Simulation summary

formula, space group, method, remark, result
trigonal PbSi₂CGe₂, P3m1, mBEEF, -, D(E) averaged from about 0.2 eV below to about 0.2 eV above E_F 0.039 states/eV per atom
tetragonal YCoSi, P4/nmm, PET-OMat-S (machine-learned potential), without LO-TO splitting, highest optical phonon frequency at Γ 359 cm^-1
Hg2Ge2P3Bi, C2, DFT (PBEsol), -, bulk modulus K 61 GPa
NiAs-type ScTe, P63/mmc, OFR2, -, volume 24.9 A^3/atom
tetragonal Ba₂HgP₂, I4/mmm, LAK, -, reciprocal of the direction-averaged inverse hole effective mass 0.515 m_e
rhombohedral LiIrTe₂, R3̄m, r2SCAN+D3(BJ), -, lowest optical-branch frequency at the BZ center (negative for an imaginary mode) 106.0 cm^-1
orthorhombic CaYRh₂, Cmmm, r2SCAN meta-GGA, -, lattice parameter a 4.825 Å; b lattice parameter 4.826 Å; cell length c 6.819 Å; calculated density 7.003 g/cc; average distance from each atom to its closest neighbor 2.925 Å; average bond length from Y to its 8 closest atoms 2.896 Å
orthorhombic Sr₂ZnO₃, Imm2, SevenNet-l3i5+D3(BJ) (machine-learned potential), doubtful, formation energy per atom -2.34 eV atom⁻¹